{"compound": "CrMn3Ni2", "space_group": "Amm2", "method": "MEAM (force field)", "bulk modulus B [GPa]": 158}
{"compound": "WAl3", "space_group": "Pmm2", "system": "neutral W-on-Al antisite (site 1 of 3), 32-atom cell, Al-rich", "method": "rev-vdW-DF2", "remark": "doubtful: it includes the strain energy of another functional's geometry", "E_form [eV]": 1.3}
{"compound": "orthorhombic Ta3VPt8Ni4", "space_group": "No. 23", "method": "MACE-MPA-0 (machine-learned potential)", "ΔEf [eV/atom]": -0.5}
{"compound": "RhCu5", "system": "(010) film, about 7 Å thick, with Ni for the outermost Cu", "method": "r2SCAN", "DOS near EF (about ±0.2 eV) [states/eV per atom]": 0.879, "degree of spin polarisation around EF [%]": -64.16, "max. atomic spin moment ms [Bohr magnetons]": 0.955}
{"compound": "trigonal Mg6PtAg2(10-10)", "space_group": "No. 164", "system": "8.1 Å film", "method": "MS-PBEl", "remark": "doubtful: the cells may differ in a second way, such as a distortion that only some of them made, so their differences needn't come from the stated change", "DOS near EF (about ±0.2 eV) [states/eV per atom]": 0.434}
{"compound": "trigonal TaWS2Se2", "space_group": "No. 156", "system": "neutral sulfur antisite on the tungsten site (S_{W}), 24-atom cell", "method": "MS-B86bl", "DOS near EF (about ±0.4 eV) [states/eV per atom]": 0.517}
{"compound": "kesterite-type copper zinc tin sulphide", "system": "nickel replacing zinc (Ni_{Zn}), 1 in 4", "method": "r2SCAN+rVV10", "ΔE_sub [eV]": 1.2}
{"compound": "tetragonal Rh2Pt(100)", "space_group": "No. 139", "system": "8.1 Å film", "method": "HSE06", "remark": "doubtful: it includes the strain energy of another functional's geometry", "surface formation energy [J m-2]": 2.4}